DFT results

DD-PBE0 on r2SCAN geometries run on extra Ba atom in amorphous fluorosilicate glass (SiOF) with 7% F, most stable site in each amorphous cell, cell-averaged (remark: not checked against measurements; the glass is a bond-switching model) finished: transition level ε(+2/0) measured from the VBM = 7.20 eV